Simulation summary

At the r2SCAN level, Sr2Mg2Rh (P21/m) shows a net spin moment of 0.00 μ_B/atom.
At the r2SCAN+rVV10 level, Tl9Te7 (#12) shows a net spin moment of 0.00 μ_B/atom.
At the LDA level, B19 AuCd (Pmma) shows a net spin moment of 0.00 μ_B/atom.
At the r2SCAN level, CuBe (#198) shows a net spin moment of 0.00 μ_B/atom.